[DFT-r2SCAN] MgCd4O5, (001) film, about 9 Å thick: E_vac − E_VBM = 5.0 eV
[BLYP] (001) Ca₃TaN₃ surface (Cmcm, orthorhombic), 7.6 Å film: E_vac − E_VBM = 2.1 eV
[r2SCAN+D3(BJ)-ATM] Na2ZrCl6 (R-3), sheet, 3 layers: E_vac − E_VBM = 8.4 eV
[DFT-r2SCAN] (010) TlCdSb surface (Pnma, orthorhombic), 9.9 Å film: E_vac − E_VBM = 4.3 eV
[HSE06+D3] HgHI (P1, triclinic), 2D form, 2 layers (remark: doubtful): E_vac − E_VBM = 6.6 eV
[HSEsol] MgVI₄, neutral missing I atom (next to 2 Mg and 1 V) in a sheet, 36-atom cell: E_vac − E_VBM = 4.3 eV
[TASK] MgCdZnS3 (Imm2), (010) surface, 7.9 Å film: E_vac − E_VBM = 6.4 eV
[AM05] (010) YTaN₂O surface (Pmc2₁, orthorhombic), 6.1 Å film: E_vac − E_VBM = 5.0 eV
[HSE03] (010) CuInSTe surface (Cc, monoclinic), 12.4 Å film: E_vac − E_VBM = 5.4 eV
[DFT-PBEsol] Rb3LuF6 (C2/m), (010) surface, 13.1 Å film: E_vac − E_VBM = 6.6 eV
[DFT-PBEsol] MgCdZn2O4 (I-4m2), (100) surface, 8.8 Å film: E_vac − E_VBM = 4.6 eV
[vdW-DF] (010) double perovskite La₂ZnPtO₆ surface, 11.4 Å film: E_vac − E_VBM = 5.2 eV
[r2SCAN+rVV10] (110) Pb₃SSeTe surface (C2/m, monoclinic), 12.4 Å film: E_vac − E_VBM = 4.8 eV
[HSEsol] Hf3Pt2Se10 (C2/m), sheet, 2 layers: E_vac − E_VBM = 5.8 eV
[DFT-r2SCAN] (010) Ga₂Ge₂O₇ surface (C2/m, monoclinic), 8.5 Å film: E_vac − E_VBM = 8.3 eV
[r2SCAN+rVV10] (101̄0) CdCo₂F₆ surface (P3̄1m, trigonal), 17.9 Å film (remark: doubtful: the cells may be in different spin or electronic states, so their differences needn't come from the stated change): E_vac − E_VBM = 5.2 eV
[DFT-HSE06] (100) Ca₄FeO₅ surface (I4/m, tetragonal), 11.0 Å film: E_vac − E_VBM = 3.0 eV
[PBEsol+D3(BJ)] (0001) Mg₃BN₃ surface (P6₃/m, hexagonal), 11.2 Å film: E_vac − E_VBM = 4.8 eV
[DFT-PBEsol] (110) Ba₂Sn₃O₈ surface (C2/m, monoclinic), 11.4 Å film: E_vac − E_VBM = 5.0 eV
[TASK] (100) Mg₂AgGaS₄ surface (I4̄2m, tetragonal), 11.4 Å film: E_vac − E_VBM = 6.6 eV
[DFT-r2SCAN] (001) ordered In₀.₅Al₀.₅Se surface (C2/c, monoclinic), 7.4 Å film: E_vac − E_VBM = 5.2 eV
[DFT-r2SCAN] (100) Cu₂InAlTe₄ surface (I4̄, tetragonal), 9.1 Å film: E_vac − E_VBM = 4.9 eV
[HISS] Pb2STe (C2/m), (001) surface, 14.3 Å film: E_vac − E_VBM = 4.5 eV
[DFT-HSE06] (010) Na₂PtTe₂ surface (Cmc2₁, orthorhombic), 11.4 Å film: E_vac − E_VBM = 4.9 eV
[DFT-PBEsol] (010) YGe₂NbO₆ surface (Amm2, orthorhombic), 6.2 Å film: E_vac − E_VBM = 6.2 eV
[r2SCAN+rVV10] GaVO4 (Cmcm), (110) surface, 13.8 Å film: E_vac − E_VBM = 4.4 eV
[DFT-HSE06] In5P4Sb (Imm2), (010) surface, 10.6 Å film: E_vac − E_VBM = 5.0 eV
[DFT-r2SCAN] K5AuP2 (R-3m), (11-20) surface, 13.9 Å film: E_vac − E_VBM = 2.3 eV
[DFT-HSE06] (010) ordered Rb₀.₅K₀.₅Au surface (Amm2, orthorhombic), 4.7 Å film: E_vac − E_VBM = 1.9 eV
[DFT-r2SCAN] (110) NaLi₂Sb surface (Fm3̄m, cubic), 12.0 Å film: E_vac − E_VBM = 3.9 eV
[DFT (LDA)] (001) VSnS₄ surface (P2₁/c, monoclinic), 6.2 Å film: E_vac − E_VBM = 4.8 eV
[DFT-r2SCAN] (100) orthorhombic YVO₃ surface, 11.2 Å film: E_vac − E_VBM = 3.6 eV